Calculated properties

crystal & symmetry & case & functional & remark & result & measured \\
\hline
Sr$_3$CoRuO$_6$ & C2/c, monoclinic & neutral vacancy on the oxygen sublattice, site 8f at 0.12 0.09 0.91, O-rich & r2SCAN+U & - & formation energy E$_f$ 4.71 eV & - \\
CaLaPtGe$_2$ & C2/m, monoclinic & neutral vacancy on the platinum sublattice, Pt-rich & r²SCAN & - & ΔE$_f$ without atomic relaxation 2.38 eV; Δμ$_{tot}$ 0.0 μ_B & - \\
Ga2O3 & Pbcn & N on O's site, site 8d at 0.15 0.39 0.4 & r2SCAN with HSE06 band edges & further charges may be stable & zero-phonon transition energy for hole capture by the q = -1 defect 2.32 eV; E$_{rel}$ (h⁺ capture at q = -1) 1.11 eV; average phonon energy ⟨ħω⟩ for hole trapping at a defect of charge -1 48 meV; lower limit of the Huang-Rhys parameter for hole capture at q = -1 23.2; classical hole capture barrier (q = -1) 0.33 eV; emission peak energy for radiative hole capture in charge state -1 1.21 eV & - \\
3C-SiC & F-43m & Al on C's site & r2SCAN with HSE06 band edges & further charges may be stable & transition level ε(0/1+) measured from the VBM 1.49 eV; donor ionization energy (0/1+) 0.74 eV; acceptor ionization energy (1−/0) 1.97 eV; transition level ε(1−/0) measured down from the CBM 0.26 eV & SiC (3C, F-43m): defect level above the valence band = 200 meV, or 0.2 eV (for Al, acceptor, approximate value, Hall effect); SiC (cubic, zincblende, F-43m): defect level above the valence band = 275 meV (for Al, acceptor, activation energy) \\
Hf$_{0.75}$Cr$_{0.25}$N & Fm$\bar{3}$m, cubic & random alloy & r²SCAN & - & mixing energy per atom (ΔE$_{mix}$) 57.6 meV atom⁻¹; mixing enthalpy interaction parameter 0.615 eV per shared site; ρ$_{calc}$ 12.07 g/cm3; unit-cell volume increase over the Vegard value 1.9 % & - \\
MgSO$_4$ & Cmcm, orthorhombic & vacancy on the magnesium sublattice & r2SCAN with HSE06 band edges & further charges may be stable & unpaired electron number in the q = -1 state 1; unpaired electron number in the q = -2 state 0.00 & - \\
AlTi$_7$N$_8$ & Fm$\bar{3}$m, cubic & dilute P solute & r²SCAN & it replaces N & dissolution energy at saturation 2.77 eV; solute-induced volume change 11.9 Å³ per solute atom & - \\
wurtzite CdTe & - & tellurium-on-cadmium antisite defect & r2SCAN+rVV10 with HSE06 band edges & - & emission FWHM at 300 K for electron capture in charge state +1 0.36 eV & - \\